Simulation summary

* Li2Rb2GeO4(101) surface (space group P-1, #2), Li-terminated, with 2 Rb beneath: r2SCAN outer atoms move out from slab middle (Li) -0.26 Å